DFT results

HfZrO4 [P21], Ca on Zr's site, an ordered alloy | r2SCAN | Bader charge on Ca for defect charge state q = 0: 1.56 e | Bader charge on Ca for defect charge state q = -2: 1.58 e
2×2 In adatom structure of clean InN(0001), neutral Ca atom on In's site, in-plane supercell area 1.30 nm² | r2SCAN+rVV10 (remark: includes a rearrangement of the surface; its electronic state is in doubt; the polar slab has an unscreened field; the reference's carrier lies at the surface, so it depends on that one's depth) | q_Bader(Ca), fifth atomic layer: 1.48 e
hexagonal La2O3 [P-3m1], Ca on La's site | r2SCAN | Bader charge on Ca for defect charge state q = +1: 1.57 e | Bader charge on Ca for defect charge state q = -1: 1.57 e